RuSi (space group Pm-3m), added Al atom, having taken the site of one Si, which it pushed off by r²SCAN -> local magnetic moment on Al 0 Bohr magnetons, defect relaxation volume 25.3 Å^3, d_min(Al-Ru) 2.59 Å, d_min(Al-Si) 2.70 Å